- ZrRh5In4 [P4/mmm], (1 1 0) face, film thickness 9.2 Å: PET-OMAD-S (machine-learned potential) surface energy 1.18 J/m²
- MgLuAlO4 [R3m], (11-20) face, film thickness 8.4 Å: PBEsol surface energy 1.22 J/m²
- AgCu5 [Cmmm], (0 1 0) face, film thickness 21.9 Å: EAM (force field) surface energy 1.48 J/m²
- TiAl2 [Pmmn], (010) surface, 9.4 Å film: SG4 (remark: doubtful: it includes the strain energy of another functional's geometry) surface energy 1.75 J/m²
- HfSnS2 [R-3m], (10-10) face, film thickness 10.0 Å: r2SCAN+SOC (remark: doubtful: it includes the strain energy of another functional's geometry) surface energy 0.91 J/m²
- cubic CaZrF6, (0 0 1) face, film thickness 4.3 Å: PBEsol surface energy 0.36 J/m²
- HgSbP [P3m1], (11-20) face, film thickness 9.6 Å: HSE06 (remark: doubtful: it includes the strain energy of another functional's geometry) surface energy 0.07 J/m²
- YPd2Si [Pnma], (1 0 0) face, film thickness 3.6 Å: r2SCAN surface energy 1.62 J/m²
- MoPt2 [Immm], (001) surface, 8.3 Å film: EAM (force field) surface energy 2.27 J/m²
- Heusler ScCu2Ga, (1 1 0) face, film thickness 10.8 Å: r2SCAN+SOC surface energy 1.53 J/m²
- CdCN2 [I-42d], (1 1 0) face, film thickness 10.3 Å: PET-OMAD-S (machine-learned potential) surface energy 0.28 J/m²
- YPdBC [P4/nmm], (1 0 0) face, film thickness 5.6 Å: PET-MAD-S 1.6 (machine-learned potential) surface energy 1.93 J/m²
- Mg3VRh4 [R-3m], (10-10) face, film thickness 6.2 Å: PET-OMat-S (machine-learned potential) surface energy 1.79 J/m²
- HfTiTaPd [P4mm], (1 1 0) face, film thickness 4.6 Å: r2SCAN surface energy 1.99 J/m²
- Ru2AuAl3 [P4/mmm], (110) surface, 10.9 Å film: PBEsol surface energy 1.92 J/m²
- V2NiCu [P4/mmm], (1 1 0) face, film thickness 8.8 Å: LDA (remark: doubtful: it includes the strain energy of another functional's geometry) surface energy 2.77 J/m²
- La2Pd6Sn [P-3m1], (10-11) face, film thickness 11.6 Å: r2SCAN+D3(BJ)-ATM surface energy 1.36 J/m²
- NiBiTe [Pmn2_1], (1 0 0) face, film thickness 11.9 Å: MACE-MPA-0 (machine-learned potential) surface energy 0.57 J/m²
- La6AgIn5 [Cmmm], (0 1 0) face, film thickness 8.2 Å: r2SCAN surface energy 0.82 J/m²
- Ir2BiO6 [P-31m], (11-20) face, film thickness 7.9 Å: r2SCAN (remark: not the ground state) surface energy 1.38 J/m²
- L12 ScRh3, (3 1 1) face, film thickness 4.7 Å: r2SCAN surface energy 2.33 J/m²
- Ba2AuP [R-3m], (11-20) face, film thickness 13.9 Å: WC (remark: doubtful: it includes the strain energy of another functional's geometry) surface energy 0.57 J/m²
- LaRh2SbAs [P4/nmm], (1 0 0) face, film thickness 4.4 Å: MS1 (remark: doubtful: it includes the strain energy of another functional's geometry) surface energy 1.00 J/m²
- Sr2IrZn [R3m], (11-20) face, film thickness 6.5 Å: r2SCAN surface energy 0.77 J/m²
- TiAu4 [I4/m], (1 0 1) face, film thickness 16.9 Å: LDA (VWN) (remark: doubtful: it includes the strain energy of another functional's geometry) surface energy 1.95 J/m²
- Ag7In6 [R-3m], (10-11) surface, 9.6 Å film: MACE-MPA-0 (machine-learned potential) surface energy 0.51 J/m²
- Pd3AsSe [C2/m], (0 0 1) face, film thickness 12.8 Å: r2SCAN surface energy 0.51 J/m²
- TaNi [P4/nmm], (0 0 1) face, film thickness 5.8 Å: HISS+SOC (remark: doubtful: it includes the strain energy of another functional's geometry) surface energy 4.19 J/m²
- Fe4Pt2Pd3 [C2/m], (1 0 0) face, film thickness 8.0 Å: r2SCAN surface energy 2.06 J/m²
- Bi2SbTe [R-3m], (11-20) face, film thickness 9.2 Å: PBEsol surface energy 0.36 J/m²
- BiNbO4 [Cmc21], (110) surface, 11.3 Å film: LDA (remark: doubtful: it includes the strain energy of another functional's geometry) surface energy 0.73 J/m²
- eta-Mn3N2, (1 0 1) face, film thickness 5.4 Å: HSE06 (remark: not the ground state; doubtful: it includes the strain energy of another functional's geometry) surface energy 2.80 J/m²